Calculated properties

formula, symmetry, system, functional, calculated bandgap [eV], observed
BiO(IO3), Pca21, on the r2SCAN+rVV10 structure, HLE17, 2.90, "optical gap 3.2 eV (powder, indirect, hydrothermal 24 h, 30 nm crystallites, diffuse reflectance Tauc plot)"
sillenite Bi12GeO20, -, -, HSE06 hybrid DFT, 3.70, band gap 3.25 eV (photoconductivity)